At the PBEsol level, In6P4AsSb in P3m1 (-2% biaxial strain in the (0001) plane) shows an energy difference ΔE with respect to the unstrained lattice of 8.598 meV atom⁻¹ and a ⟨σ∥⟩ (tension positive) of -2.554 GPa.
According to PET-OMat-S (machine-learned potential), TaW3Mo4Ru4Pt4 in Immm has a volume of 15.2 Å³ per atom.
At the B3PW91 level, HfTi3Si2C6 in P3m1 (+1.6% uniaxial strain along [11-20]) shows a calculated smallest direct gap of 1.893 eV.
According to optPBE-vdW, the lanthanum yttrium lutetium oxide La2Y3LuO9 in P3m1 has a calculated smallest direct gap of 4.063 eV.
According to SG4, the tin platinum telluride SnPtTe4 in Imma (remark: doubtful) has a density of states within about 0.4 eV of the Fermi energy of 0.471 states/eV per atom.
According to r²SCAN+D3(BJ), C12H4F4Cl2O2 in P-1 has a volume of 12.4 Å³ per atom.
At the HSE06 level, the titanium chromium niobium oxide TiCr2NbO8 in C222 (on the lattice of TiV2NbO8) shows a total magnetic moment per atom of 0.42 Bohr magnetons per atom.
According to r²SCAN, Rb2CrCl2Br2 in I4/mmm has a formation enthalpy of -1.83 eV/atom.
At the PBEsol level, the calcium cadmium arsenide CaCdAs in C2/m (remark: without LO-TO splitting) shows a maximum zone-center phonon frequency (no LO-TO splitting) of 207 cm⁻¹.
At the rev-vdW-DF2 level, Ti4S2Se5Te in P3m1 shows a density of states within about 0.4 eV of the Fermi energy of 0.420 states/eV per atom.
According to LDA+U, Cs2NiF5 in P4/mmm has a volume of 18.9 Å³ per atom.
According to WC, intermetallic HfPd4Ga3 in R-3m has a density of states within about 0.2 eV of the Fermi energy of 0.507 states/eV per atom.
According to r²SCAN+D4, C3H12GaN in R3m (at 2 GPa) (remark: doubtful) has a hole effective mass (harmonic mean over directions) of 1.539 m0.
According to PET-OMat-S (machine-learned potential), the tantalum vanadium germanide TaV3Ge8 in Immm has a volume of 15.3 Å³ per atom.
According to PBEsol, intermetallic TiW3Co8 in P3m1 has a density of states within about 0.4 eV of the Fermi energy of 1.483 states/eV per atom, a spin polarization near the Fermi level of -1.23 % and a maximum atom-resolved spin moment of 0.131 μ_B.
According to vdW-DF-cx, UPdZn4 in F-43m has a volume of 16.4 Å³ per atom.
At the r²SCAN level, intermetallic AuAgPdSn in Ama2 shows a calculated band gap of 0.00 eV.
According to PBEsol, Ti2Mn2Co2GaAl in P-4m2 (remark: without LO-TO splitting) has a maximum zone-center phonon frequency (no LO-TO splitting) of 365 cm⁻¹.
According to r²SCAN+SOC, LaIn2 in P6/mmm (on the lattice of GdIn2) has a density of states within about 0.2 eV of the Fermi energy of 0.584 states/eV per atom.
According to TPSS, anatase-type ZrO2 (remark: doubtful: it includes the strain energy of another functional's geometry) has a formation enthalpy of -3.48 eV/atom. Measurements on ZrO2 (monoclinic, P21/c) find a formation enthalpy of -261.5 kcal/mol (298 K).
At the LDA level, the cobalt copper oxide CoCuO4 in I4_1md shows a density of states within about 0.4 eV of the Fermi energy of 0.769 states/eV per atom, a spin polarization near the Fermi level of -13.20 % and a maximum atom-resolved spin moment of 0.893 μ_B.
At the HSE06+D3(BJ) level, C4H6N2O4 in P-1 (at 2 GPa) shows a calculated smallest direct gap of 4.720 eV and a hole effective mass (harmonic mean over directions) of 3.990 m0.
At the r²SCAN level, intermetallic Mg2Ni2Ga3 in C2/m shows an a-axis length of 9.191 Å, a b-axis length of 3.892 Å, a c lattice constant of 6.494 Å, a ρ of 5.859 g/cm3, a mean nearest-neighbor separation of 2.447 Å and a lattice parameter β (conventional cell) of 113.7 degrees.
According to TM, the silver aluminum telluride AgAlTe2 in Pna2_1 has a hole effective mass (harmonic mean over directions) of 0.359 m0.
According to r²SCAN, Rb3NbSe3Te in Cc has a me* of 1.08 m0.
At the PBEsol level, the calcium hafnium selenide CaHfSe3 in Amm2 shows a calculated band gap of 0.00 eV.
At the LDA level, Al2NP in Pmma shows a calculated band gap of 0.24 eV.
At the DD-r²SCANH level, the magnesium tantalum oxide Mg2Ta2O7 in C2/m shows an onset of the high-absorption region (α ≥ 10/μm) of 7.427 eV, a reflectance (589 nm) of 7.693 %, a refractive index at 589 nm of 1.768, an extinction coefficient k at 589 nm of 0.000, a refractive index at 193 nm of 2.047 and an extinction coefficient k at 193 nm of 0.000.
According to r²SCAN, Pb3ZnTe4 in P-43m has a formation enthalpy of -0.29 eV/atom.
At the PBEsol+DMFT level, the palladium zinc oxide Pd4ZnO8 in R-3m shows a calculated band gap of 0.72 eV.
According to r²SCAN, the sodium lithium zinc sulfide NaLiZnS2 in P3m1 (+1.5% biaxial strain in the (0001) plane, other dimensions held) has a hole effective mass (harmonic mean over directions) of 0.793 m0, an energy difference ΔE with respect to the unstrained lattice of 3.198 meV atom⁻¹ and a ⟨σ∥⟩ (tension positive) of 1.814 GPa.
According to PBEsol, the cesium gallium telluride CsGaTe2 in Ama2 (+1.5% shear strain between [100] and [001]) has a hole effective mass (harmonic mean over directions) of 0.573 m0, an energy difference ΔE with respect to the unstrained lattice of -0.012 meV atom⁻¹ and a shear stress of -0.006 GPa.